Calculated properties

Heusler MgNi2In [Fm-3m] by r2SCAN with spin–orbit coupling + Boltzmann transport (remark: the same calculation in r2SCAN missed its lab check) → ρ_ph(295 K) 6.62 μΩ·cm, ρ_ph(373 K) 8.48 μΩ·cm, ρ_ph(673 K) 15.5 μΩ·cm
LuPdIn [No. 189] by r2SCAN with spin–orbit coupling + Boltzmann transport (remark: the same calculation in r2SCAN missed its lab check) → phonon-limited electrical resistivity along a at 295 K 57.2 μΩ·cm, electron-phonon resistivity at 295 K along [001] 26.4 μΩ·cm, average electrical resistivity over crystal directions at 295 K, phonon scattering only 41.2 μΩ·cm